At the HSE06 level, a Cl_{As} center in GaAs (charge +1, spin 1/2, about C3v symmetry, nucleus: As with 4 Ga at 2.45 to 2.46 Å, 8.39 Å from the atom with the most spin, mean of 6 alike) (remark: this charge is never the stable one; the isotropic part lacks core polarization; in a test radical the isotropic part was over 25% off the all-electron value) shows a smallest-magnitude principal value of the ⁷⁵As hyperfine tensor of 5.65 MHz, an arsenic-75 hyperfine tensor eigenvalue with the middle absolute value of 5.78 MHz and a ⁷⁵As principal hyperfine coupling constant of largest magnitude of 6.46 MHz.